{"formula": "Ag in place of one Co atom 0.1 Å below the Co/Si-terminated CoSi(100) surface", "xc": "RPBE on rescaled rev-vdW-DF2 geometries", "remark": "the same calculation in rev-vdW-DF2 missed its lab check on pure metals", "segregation energy (from the like site 4.3 Å deep, negative if this site is favored) [eV]": -2.23}